First-principles data

- trigonal Sc6GaB2Al3N12 (space group P31m): SevenNet-0 (machine-learned potential) (remark: doubtful: the cell and its end members may not have kept one structure) energy relative to the composition-weighted average of Sc2GaAlN4 and Sc2BAlN4 in their P3m1 forms -13.41 meV per atom